{"formula": "NaSbN2", "sg": "R-3m", "xc": "DFT-PBE", "heat of formation [eV atom⁻¹]": 0.27}
{"formula": "W3Ta3PtAg", "sg": "Pmmm", "case": "-0.75% equibiaxial strain in (001)", "xc": "DFT-r2SCAN", "cell parameter a [Å]": 3.407, "cell length b [Å]": 4.384, "unit-cell parameter c [Å]": 8.830, "mass density [g cm⁻³]": 17.59, "average distance from each atom to its closest neighbor [Å]": 2.769, "min. Pt–1NN distance [Å]": 2.776}